Simulation summary

| Crystal | System | Theory | Remark | Minimum Cl-Ru distance between adsorbate Cl and surface Ru [Å] | Largest Si-Cl bond length change upon adsorption [Å] | Largest C-H bond length change upon adsorption [Å] | Largest Si-C bond length change upon adsorption [Å] |
|---|---|---|---|---|---|---|---|
| chlorotrimethylsilane on the clean Ru(10-10) surface | coverage 1.09 per nm², intact | r2SCAN+rVV10 | at best metastable, as a reacted form is lower in r2SCAN+rVV10 | 2.52 | 0.048 | 0.028 | -0.011 |